DFT results

compound; symmetry; case; functional; work function [eV]
L12 NbZn3; Pm-3m; (221) facet; GGA-PBEsol; 4.08
B11 TiAu; P4/nmm; (112) facet; GGA-PBEsol; 4.21
YNiAl2; Cmcm; (170) facet, treated as non-magnetic; GGA-PBEsol; 3.29
YZr2N3; P-3m1; (01-13) facet; r2SCAN+rVV10; 2.54
NiRhP; P4/nmm; (101) facet, treated as non-magnetic; r²SCAN; 4.74
Hf6ON; R-3; (11-23) surface; r²SCAN; 3.90
VFe3Si2; C2/m; (100) facet; r²SCAN; 4.53
Fe2Pd6Cu; Fmmm; (133) facet; r²SCAN; 4.80
Mg2ZrIr3; P-3m1; (0001) facet; r²SCAN; 4.31
NbMn2 Laves phase; -; (21-30) facet; r²SCAN; 3.97
Ni5Zn2Si; Cmmm; (110) surface, no spin; r²SCAN; 4.50
Zr2TiN; P63/mmc; (10-16) surface; r²SCAN; 3.22
BaAu2Zn2; P4/nmm; (112) facet; r2SCAN+rVV10; 3.21
Zr6N; P-3m1; (10-11) surface; r²SCAN; 3.56
CuAl2-type Ta2Ni; -; (111) facet, treated as non-magnetic; r²SCAN; 4.23
Sc2Pt; Pnma; (112) facet; r²SCAN; 3.52